a vacancy of In beside an adatom of H in free-standing monolayer InSe; r²SCAN+rVV10 (remark: a lower bound, as the guest's own compounds aren't counted; not checked against measurements); formation energy when neutral (In-rich, with H from H2 gas) 2.07 eV; formation energy when neutral (Se-rich, with H from H2 gas) 0.87 eV
Co_B in free-standing monolayer h-BN; r²SCAN+rVV10 (remark: depends on the cell's size; a lower bound, as the guest's own compounds aren't counted; not checked against measurements); formation energy when neutral (B-rich, with Co from hcp Co) 6.38 eV; formation energy when neutral (N-rich, with Co from hcp Co) 3.70 eV
Te_S–V_S complex with the vacancy across the layer in free-standing monolayer 2H-MoS2; r²SCAN+rVV10 (remark: not checked against measurements); formation energy when neutral (from solid Te and α-S) 4.26 eV
Bi-for-Mo substitution in a freestanding 2H-phase MoTe2 monolayer; HSE06 (remark: a lower bound, as the guest's own compounds aren't counted; not checked against measurements); formation energy when neutral (Mo-rich, with Bi from solid Bi) 4.03 eV; formation energy when neutral (Te-rich, with Bi from solid Bi) 3.03 eV
Ti on W's site in free-standing monolayer WSe2 (2H) under 2% biaxial compression; HSE06 (remark: not checked against measurements); formation energy when neutral (from hcp Ti and bcc W) -0.46 eV
an adatom of Cl on free-standing monolayer WS2 (2H) under 2% biaxial tension; rev-vdW-DF2 (remark: not checked against measurements); formation energy when neutral (from Cl2 gas) 0.46 eV